Simulation summary

Li₃Pt₂H₃ (I4/mmm, #139)
functional: r2SCAN
ΔE_f: -0.5 eV/atom